Computed values

| Crystal | Space group | Method | net spin moment [μB/atom] |
|---|---|---|---|
| Ac2CoCrO6 | R-3 | r²SCAN+U | 0.30 |